Simulation summary

* Ba3NiIr2O9 in P63/mmc, no. 194, neutral vacant oxygen site, site 12k at 0.17 0.34 0.58, O-rich: r²SCAN+U E_f (unrelaxed) 3.64 eV, change in net magnetic moment -2 Bohr magnetons
* Ga2SiTe in I-42d, neutral Ga vacancy, Ga-rich: r²SCAN+rVV10 energy of formation 2.4 eV